Calculated properties

Within rev-vdW-DF2, the reaction Al(N(CH3)2)3Cl* → Al(N(CH3)2)2Cl* + N(CH3)2* on Al-terminated θ-CuAl2(001) is found to have a breaking Al-N bond distance at the TS of 2.91 angstrom, a TS imaginary mode frequency with a frozen slab (absolute value) of 31 cm⁻¹, a Bader charge on the adsorbate in the transition state (net) of -1.62 e and a zero-point energy contribution to the forward activation barrier of -0.05 eV.
Within rev-vdW-DF2, the reaction Al(N(CH3)2)(CH3)2* → Al(CH3)2* + N(CH3)2* on Mo(110) is found to have a breaking Al-N bond distance at the TS of 2.37 angstrom, a TS imaginary mode frequency with a frozen slab (absolute value) of 177 cm⁻¹, a Bader charge on the adsorbate in the transition state (net) of -0.35 e and a zero-point energy contribution to the forward activation barrier of -0.01 eV.